Compound, Case, Theory, Remark, Result
ScBr3 + SiH2Cl2 → ScBr2Cl + SiH2BrCl (gas-phase ligand exchange), -, r²SCAN-D4//ωB97X-D3(BJ), not checked against measurements, enthalpy of reaction at 298 K 6.1 kJ mol⁻¹
the gas-phase reaction Sn(OiPr)4 → Sn(OH)(OiPr)3 + propene, -, ωB97M-V//PBE0-D3(BJ), not checked against measurements, "reaction enthalpy at 298 K 65.5 kJ mol⁻¹; free energy change ΔG for the reaction at 298 K, 1 bar 4 kJ mol⁻¹; free energy change ΔG for the reaction at 500 K, 1 bar -41 kJ mol⁻¹; free energy change ΔG for the reaction at 700 K, 1 bar -85 kJ mol⁻¹"
gas-phase reaction Y(NEtMe)3 → YH(NEtMe)2 + MeN=CHMe, -, r²SCAN-D4//PBE0-D3(BJ), not checked against measurements, reaction enthalpy at 298 K 178.7 kJ mol⁻¹
gas-phase reaction SiH3Br → SiH2 + HBr, -, PBE0-D3(BJ), -, "reaction enthalpy at 298 K 322.3 kJ mol⁻¹; ΔrS(298 K, 1 bar) 143 J/(mol K)"
gas-phase reaction MoHCl3(PMe3)2 → MoCl2(PMe3)2 + HCl, -, r²SCAN-D4//PBE0-D3(BJ), not checked against measurements; a ground state's spin is unsure, reaction enthalpy at 298 K 175.3 kJ mol⁻¹
gas-phase reaction AlMe2(NHtBu) → AlMe2(NH2) + Me2C=CH2, -, r²SCAN-D4//PBE0-D3(BJ), not checked against measurements, reaction enthalpy at 298 K 56.5 kJ mol⁻¹
gas-phase reaction Al(CH2CHCH2)(CH3)2 → Al(CH2CHCH2)(CH3) + CH3, -, ωB97M(2)//PBE0-D3(BJ), not checked against measurements, reaction enthalpy at 298 K 339.8 kJ mol⁻¹
gas-phase reaction PH2(iPr) → PH3 + propene, -, CCSD(T)//PBE0-D3(BJ), not checked against measurements, reaction enthalpy at 298 K 88.7 kJ mol⁻¹
gas-phase reaction Al(C2H5)2Br → Al(C2H5)Br + C2H5, -, PBE0-D3(BJ), not checked against measurements, reaction enthalpy at 298 K 301.5 kJ mol⁻¹; entropy change of the reaction at 298 K and 1 bar 197 J/(mol K)
gas-phase reaction BCl3 → BCl2 + Cl, -, rev-vdW-DF2//PBE0-D3(BJ), not checked against measurements, reaction enthalpy at 298 K 487.1 kJ mol⁻¹
gas-phase proton-transfer reaction SiH(CH3)3 + HCl → SiCl(CH3)3 + H2, -, CCSD(T)//ωB97X-D3(BJ), -, enthalpy of reaction at 298 K -100.2 kJ mol⁻¹
gas-phase reaction AlH(CH3)2 → Al(CH3)2 + H, -, ωB97M(2)//PBE0-D3(BJ), not checked against measurements, reaction enthalpy at 298 K 358.5 kJ mol⁻¹
gas-phase reaction InCl2(NHEt) → InHCl2 + HN=CHMe, -, r²SCAN-D4//PBE0-D3(BJ), not checked against measurements, reaction enthalpy at 298 K 92.1 kJ mol⁻¹
gas-phase reaction SnH3(OEt) → SnH3(OH) + C2H4, -, ωB97M-V//PBE0-D3(BJ), not checked against measurements, "reaction enthalpy at 298 K 54.6 kJ mol⁻¹; free energy change ΔG for the reaction at 298 K, 1 bar 8 kJ mol⁻¹; free energy change ΔG for the reaction at 500 K, 1 bar -26 kJ mol⁻¹; free energy change ΔG for the reaction at 700 K, 1 bar -59 kJ mol⁻¹"
gas-phase reaction MoO2Br2 + H2 → MoO2HBr + HBr, -, ωB97M(2)//PBE0-D3(BJ), not checked against measurements, reaction enthalpy at 298 K 133.7 kJ mol⁻¹
gas-phase reaction Si(NHtBu)(NMe2)3 → Si(NH2)(NMe2)3 + Me2C=CH2, -, r²SCAN-D4//PBE0-D3(BJ), not checked against measurements, reaction enthalpy at 298 K 59.9 kJ mol⁻¹
gas-phase reaction TaF4(OtBu) → TaF4(OH) + Me2C=CH2, -, ωB97M(2)//PBE0-D3(BJ), not checked against measurements, reaction enthalpy at 298 K 92.7 kJ mol⁻¹
abstraction AlCl3(g) + SiCl3(g) → AlCl2(g) + SiCl4(g), -, PBE0-D3(BJ)//ωB97X-D3(BJ), -, enthalpy of reaction at 298 K 24.2 kJ mol⁻¹
gas-phase reaction Y(NEt2)3 → Y(NHEt)(NEt2)2 + C2H4, -, ωB97M-V//PBE0-D3(BJ), not checked against measurements, "reaction enthalpy at 298 K 86.2 kJ mol⁻¹; free energy change ΔG for the reaction at 298 K, 1 bar 27 kJ mol⁻¹; free energy change ΔG for the reaction at 500 K, 1 bar -14 kJ mol⁻¹; free energy change ΔG for the reaction at 700 K, 1 bar -54 kJ mol⁻¹"
RuF5 + AlH3 → RuHF4 + AlH2F (gas-phase ligand exchange), -, CCSD(T)//ωB97X-D3(BJ), not checked against measurements, enthalpy of reaction at 298 K -291.1 kJ mol⁻¹
the gas-phase reaction HfCl3(OiPr) → HfCl3(OH) + propene, -, ωB97M(2)//PBE0-D3(BJ), not checked against measurements, reaction enthalpy at 298 K 83.7 kJ mol⁻¹
gas-phase reaction cyclo[CH(CH3)CH2CH2CH2CH2] → cyclo[CH2CH2CH2CH2CH] + CH3, -, r²SCAN-D4//PBE0-D3(BJ), -, reaction enthalpy at 298 K 319.3 kJ mol⁻¹
homogeneous gas reaction in which Co(CO)2(NO) oxidatively adds HCl to afford CoHCl(CO)2(NO), -, ωB97M-V//ωB97X-D3(BJ), this method missed its lab check on transition metals' reaction enthalpies; spin-contaminated; the path may end in a higher isomer of the product, enthalpy of reaction at 298 K -22.0 kJ mol⁻¹; Gibbs free energy of the products relative to the reactants at 100 °C and 1 bar 32.8 kJ mol⁻¹; Gibbs free energy of the products relative to the reactants at 200 °C and 1 bar 47.9 kJ mol⁻¹; Gibbs free energy of the products relative to the reactants at 300 °C and 1 bar 63.1 kJ mol⁻¹; Gibbs free energy of the products relative to the reactants at 400 °C and 1 bar 78.2 kJ mol⁻¹
the gas-phase reaction In(dmap) + H2O → In(OH) + Hdmap, dmap: 1-dimethylamino-2-propoxo, CCSD(T)//PBE0-D3(BJ), not checked against measurements, reaction enthalpy at 298 K 39.8 kJ mol⁻¹